Simulation summary

monoclinic AgO₄P (C2/c, no. 15) by r²SCAN+rVV10 → total magnetic moment per atom 0.0 Bohr magnetons per atom